First-principles data

When a (111) slab of Ra2Sn (space group Fm-3m, No. 225) (4.9 Å thick film) is calculated with HSE06, the electron affinity χ is 2.11 eV.
When a neutral native indium interstitial in Y2ScInN4 (space group Pmm2, No. 25) (32-atom supercell, elemental reference states) is calculated with r2SCAN (remark: doubtful), the defect formation enthalpy ΔHf is 9.09 eV.
When a neutral Ag vacancy (next to 6 Ag and 6 Cu) in Ag6Cu5Al (space group Amm2) (36-atom cell, from the pure elements) is calculated with r2SCAN+D3(BJ), the defect formation enthalpy ΔHf is 1.07 eV.
We ran HSE06 on a (010) slab of CaLa2HfO6 (space group P21/c, No. 14) (11.9 Å thick film) and found that its VBM depth below vacuum is 6.20 eV.
We ran r2SCAN+SOC on a (110) slab of LaPtAs (space group I41md, No. 109) (5.9 Å thick film) and found that its electron affinity χ is 3.32 eV.
We ran r2SCAN on a (110) slab of ZrTiO4 (space group I41md, No. 109) (9.4 Å thick film) and found that its VBM depth below vacuum is 7.73 eV.
When a neutral nickel vacancy in Ti2Ir9Ni (space group P4/mmm, No. 123) (48-atom supercell) is calculated with HSE06, the electronic density of states near the Fermi level (within about 0.4 eV) is 0.641 states/eV per atom.
When a carbon-for-boron substitution in LaRu2In2B (space group P4/mmm, No. 123) (site fraction 1/4) is calculated with LDA (remark: doubtful: it includes the strain energy of another functional's geometry), the substitution energy E_sub is 0.93 eV.
When Al2PSb (space group R3m, No. 160) is calculated with ωB97X, the theoretical widest band gap in the vicinity of the Fermi level is 5.694 eV and the theoretical ε(lowest unoccupied) − ε(highest occupied) is 5.694 eV.
When Cd2GeAs4 (space group Pnma, No. 62) is calculated with r2SCAN+rVV10 (remark: doubtful: it includes the strain energy of another functional's geometry), the ΔEf is -0.13 eV per atom.
When Ag substituting for Si in C40 CrSi2 (space group P6222) (1 in 18) is calculated with r2SCAN (remark: doubtful: a missing or small moment may come from starting with too little spin, or none), the substitution energy E_sub is 3.01 eV.
When Sc4Te3S9 (space group Cm, No. 8) is calculated with r2SCAN+D3(BJ), the ΔEf is -1.23 eV per atom.